We ran DFT (r2SCAN) on the C-Cl pair (interstitial C and Cl off-centre on a vacant Ru site) in hexagonal Ru [P63/mmc] (pair at 4.78 Å in a cell of 96 lattice sites, no bridging host atoms, 6 Ru in the first shell of C, 3 in that of Cl) and found that its Cl off-site displacement is 0.54 Å.